Computed values

compound, system, theory, Wiberg bond order from Au to the ligand's carboxyl O, lowest Wiberg bond order from Au to water, highest Wiberg bond order from Au to water
[Au(C2HO4)(H2O)3]²⁺ complex in water, "square planar, singlet, ligand bound by 1 carboxyl O, protonated at carboxyl O; ligand, in any protonation state: oxalate", ωB97M-V/SMD//B3LYP-D4 with no outer waters, 0.49, 0.35, 0.43